hybrid DFT (HSE06) predicts that Ni9InSb2 (P-3m1) has an electronic DOS in a window of about ±0.4 eV centered on the Fermi energy of 0.332 states/eV per atom.

DFT (PBEsol) predicts that Co4 Fe1 Zr1 (F-43m, no. 216) has an electronic DOS in a window of about ±0.4 eV centered on the Fermi energy of 1.211 states/eV per atom, a spin polarisation of the electronic states near the Fermi level of -61.51 %, a Voigt–Reuss–Hill shear modulus of 85.32 GPa, a Hill-averaged Young's modulus of 224.5 GPa, a single-crystal elastic constant C11 of 304.3 GPa and a single-crystal elastic constant C12 of 152.8 GPa.

DFT (r2SCAN) predicts that C1 Ti1 V1 (P-3m1, no. 164) (superlattice with 2/2 periodicity) has an electronic DOS in a window of about ±0.4 eV centered on the Fermi energy of 0.728 states/eV per atom, a direction-averaged Drude plasma frequency of 3.352 eV, an intraband plasma frequency ω$_{p}$ (E ∥ ab) of 3.472 eV, a c-axis unscreened plasma energy of 3.098 eV, a ρ$_{0λ}$ averaged over transport directions of 13.98 10⁻¹⁶ Ω m² and a product of resistivity and electron mean free path in the ab plane of 13.07 10⁻¹⁶ Ω m².

vdW-DF3-opt2 gives Nb2CuRh (C2/m) an electronic DOS in a window of about ±0.4 eV centered on the Fermi energy of 0.781 states/eV per atom and a mixing enthalpy with respect to P2/m NbRh and P2/m NbCu of -24.71 meV per atom.

HSEsol predicts that HgBiSb (P3m1) has an electronic DOS in a window of about ±0.4 eV centered on the Fermi energy of 0.298 states/eV per atom, a Γ-point frequency of the computational cell's topmost phonon branch of 135.3 cm⁻¹ and a mixing enthalpy with respect to P-3m1 HgSb$_{2}$ and P-3m1 HgBi$_{2}$ of 1.273 meV per atom.

DFT (r2SCAN) predicts that Mo1 N2 Ta1 (P321, no. 150) has an electronic DOS in a window of about ±0.4 eV centered on the Fermi energy of 0.485 states/eV per atom.

DFT (r2SCAN) predicts that SrFe2PAs (I4mm) has an electronic DOS in a window of about ±0.4 eV centered on the Fermi energy of 0.622 states/eV per atom.

r²SCAN+SOC gives Cu1 Nb6 Ni2 Pt3 (C2/m, no. 12) an electronic DOS in a window of about ±0.4 eV centered on the Fermi energy of 0.655 states/eV per atom.

WC predicts that Al9 Pt2 Sr1 (P6/mmm, no. 191) (using the SrCo$_{2}$Al$_{9}$ cell parameters) has an electronic DOS in a window of about ±0.4 eV centered on the Fermi energy of 0.339 states/eV per atom.

DFT (PBEsol) gives Ta3W6NbMo2 (Immm) an electronic DOS in a window of about ±0.4 eV centered on the Fermi energy of 0.477 states/eV per atom, a Voigt–Reuss–Hill shear modulus of 120.9 GPa, a Hill-averaged Young's modulus of 316.6 GPa, a Γ-point frequency of the computational cell's topmost phonon branch of 260.1 cm⁻¹, a mixing enthalpy with respect to Immm TaW$_{2}$Mo and Immm TaW$_{2}$Nb of -6.403 meV per atom and a polycrystalline Poisson's ratio ν (Hill average) of 0.309.

optB88-vdW gives Pt2CuAl (P4/mbm) (on the lattice of Pt2PdAl) an electronic DOS in a window of about ±0.4 eV centered on the Fermi energy of 0.399 states/eV per atom.

DFT (PBEsol) gives Mn3FeNi2Al6 (Cmmm) an electronic DOS in a window of about ±0.4 eV centered on the Fermi energy of 0.530 states/eV per atom, a spin polarisation of the electronic states near the Fermi level of -27.06 %, a Voigt–Reuss–Hill shear modulus of 93.82 GPa, a Hill-averaged Young's modulus of 235.1 GPa, a Γ-point frequency of the computational cell's topmost phonon branch of 375.7 cm⁻¹ and a maximum local spin moment of 2.214 μB.

DFT (r2SCAN) predicts that Al1 Co2 Fe8 Sn1 (I4/mmm, no. 139) has an electronic DOS in a window of about ±0.4 eV centered on the Fermi energy of 0.650 states/eV per atom, a spin polarisation of the electronic states near the Fermi level of -52.19 % and a maximum local spin moment of 2.930 μB.

optB86b-vdW+SOC predicts that Sc2MnFeAu8 (I4/mmm) has an electronic DOS in a window of about ±0.4 eV centered on the Fermi energy of 0.571 states/eV per atom, a maximum local spin moment of 3.866 μB and a magnitude of the largest atomic orbital magnetic moment of 0.019 μB.

DFT-LDA predicts that Hf3ZrSe5Te3 (P3m1) (on the lattice of Hf3TiSe5Te3) has an electronic DOS in a window of about ±0.4 eV centered on the Fermi energy of 0.248 states/eV per atom.

DFT (r2SCAN) predicts that beta-PdCu has an electronic DOS in a window of about ±0.4 eV centered on the Fermi energy of 1.080 states/eV per atom.

DFT (r2SCAN) gives Ta4ZrNbW2Co4 (Amm2) an electronic DOS in a window of about ±0.4 eV centered on the Fermi energy of 0.882 states/eV per atom.

HISS predicts that Mg1 O1 Y3 (Pm-3m, no. 221) has an electronic DOS in a window of about ±0.4 eV centered on the Fermi energy of 0.437 states/eV per atom, a Voigt–Reuss–Hill shear modulus of 55.65 GPa, a Hill-averaged Young's modulus of 134.1 GPa, a Γ-point frequency of the computational cell's topmost phonon branch of 355.5 cm⁻¹, a polycrystalline Poisson's ratio ν (Hill average) of 0.205 and a polycrystalline P-wave velocity of 5.761 km s⁻¹.

DFT (PBEsol) gives Mo1 Si8 W2 Zr1 (Pmmm, no. 47) an electronic DOS in a window of about ±0.4 eV centered on the Fermi energy of 0.231 states/eV per atom, a Voigt–Reuss–Hill shear modulus of 162.3 GPa, a Hill-averaged Young's modulus of 382.8 GPa, a polycrystalline Poisson's ratio ν (Hill average) of 0.179, a polycrystalline P-wave velocity of 7.339 km s⁻¹ and an aggregate shear-wave velocity V$_{S}$ of 4.589 km s⁻¹.

hybrid DFT (HSE06) predicts that Hf1 Nb1 Pd1 Ti1 (Cmm2, no. 35) has an electronic DOS in a window of about ±0.4 eV centered on the Fermi energy of 0.724 states/eV per atom.

hybrid DFT (HSE06) gives antiperovskite Co$_{3}$InN an electronic DOS in a window of about ±0.4 eV centered on the Fermi energy of 0.264 states/eV per atom, a spin polarisation of the electronic states near the Fermi level of -52.79 % and a maximum local spin moment of 1.152 μB.

hybrid DFT (HSE06) predicts that Cu1 In2 Sn2 (Fmm2, no. 42) has an electronic DOS in a window of about ±0.4 eV centered on the Fermi energy of 0.407 states/eV per atom.

rVV10 predicts that Ni2 V1 (I4/mmm, no. 139) has an electronic DOS in a window of about ±0.4 eV centered on the Fermi energy of 0.818 states/eV per atom.

DFT (r2SCAN) predicts that Pd1 Zn2 Zr1 (Imm2, no. 44) has an electronic DOS in a window of about ±0.4 eV centered on the Fermi energy of 0.410 states/eV per atom and a Γ-point frequency of the computational cell's topmost phonon branch of 224.1 cm⁻¹.

TPSS gives Nb1 S8 Sn3 (P-3m1, no. 164) (P = 2 GPa) an electronic DOS in a window of about ±0.4 eV centered on the Fermi energy of 0.295 states/eV per atom.

DFT (PBEsol) predicts that N2 W1 Zr1 (P-6, no. 174) has an electronic DOS in a window of about ±0.4 eV centered on the Fermi energy of 0.168 states/eV per atom, a Voigt–Reuss–Hill shear modulus of 164.1 GPa, a Hill-averaged Young's modulus of 415.7 GPa, a single-crystal elastic constant C11 of 489.3 GPa, a single-crystal elastic constant C12 of 208.5 GPa and a single-crystal elastic constant C13 of 164.0 GPa.

SCAN predicts that ordered BaMg$_{0.5}$Cd$_{1.5}$Sb$_{2}$ (C222, no. 21) has an electronic DOS in a window of about ±0.4 eV centered on the Fermi energy of 0.065 states/eV per atom.

hybrid DFT (HSE06) gives Al1 Ti5 (Cmmm, no. 65) an electronic DOS in a window of about ±0.4 eV centered on the Fermi energy of 0.831 states/eV per atom.

DFT (PBEsol) gives Cr3 Hf1 Mo1 Zr1 (R3m, no. 160) an electronic DOS in a window of about ±0.4 eV centered on the Fermi energy of 0.757 states/eV per atom, a Voigt–Reuss–Hill shear modulus of 64.81 GPa, a Hill-averaged Young's modulus of 175.5 GPa, a Γ-point frequency of the computational cell's topmost phonon branch of 355.7 cm⁻¹, a mixing enthalpy with respect to F-43m HfZrCr$_{4}$ and F-43m HfZrMo$_{4}$ of 16.60 meV per atom and a polycrystalline Poisson's ratio ν (Hill average) of 0.354.

DFT (r2SCAN) gives Au3 Ca1 Ga2 (Cmmm, no. 65) an electronic DOS in a window of about ±0.4 eV centered on the Fermi energy of 0.329 states/eV per atom and a Γ-point frequency of the computational cell's topmost phonon branch of 228.8 cm⁻¹.

DFT (PBEsol) predicts that C2 Ti3 V1 (P6$_{3}$/mmc, no. 194) has an electronic DOS in a window of about ±0.4 eV centered on the Fermi energy of 0.734 states/eV per atom, a Voigt–Reuss–Hill shear modulus of 60.62 GPa, a Hill-averaged Young's modulus of 162.6 GPa, a single-crystal elastic constant C11 of 312.5 GPa, a single-crystal elastic constant C12 of 174.9 GPa and a single-crystal elastic constant C13 of 83.91 GPa.

DFT (r2SCAN) predicts that C2 In1 V3 (P6$_{3}$/mmc, no. 194) has an electronic DOS in a window of about ±0.4 eV centered on the Fermi energy of 0.607 states/eV per atom.